According to GGA-PBEsol, the band of the bend of CH bonded to two C and Hf (mixed with the C-C stretch of CH bonded to two C and Hf; the 2nd highest in wavenumber of 7 such; 2 modes per cell) at the reacting site after the step O-H* + Hf(MeCp)2Me(OMe) → O-Hf(MeCp)Me(OMe)* + MeCpH on low-cristobalite SiO2(101) (single-silanol coverage: 4.9 nm⁻²) (1.6 nm² cell) (remark: such values missed their lab check in r2SCAN+rVV10; the product may have lower forms) has a harmonic wavenumber (intensity-weighted mean) of 1225 cm-1.